Simulation summary

| Formula | Space group | Case | Method | Surface energy γ [J/m^2] |
|---|---|---|---|---|
| orthorhombic LiBiTe2 | Fdd2 | (011)-oriented surface | r²SCAN+rVV10 | 0.3 |
| monoclinic Mg2Cd2Te3Se | C2 | (210)-oriented surface | r²SCAN+rVV10 | 0.5 |
| cubic SnTe3O8 | Ia-3 | (110)-oriented surface | r²SCAN+rVV10 | 1.1 |
| hexagonal InSnBi | P63/mmc | (21-30)-oriented surface | r²SCAN+rVV10 | 0.5 |
| hexagonal YScZrB6 | P6mm | (11-26)-oriented surface | r²SCAN | 2.6 |
| monoclinic KSbSeS | Cc | (010)-oriented surface | r²SCAN+rVV10 | 0.2 |
| tetragonal Ca4YO5 | I4/m | (310)-oriented surface | r²SCAN | 0.7 |
| hexagonal Pd2Ge | P-62m | (11-21)-oriented surface | r²SCAN | 1.3 |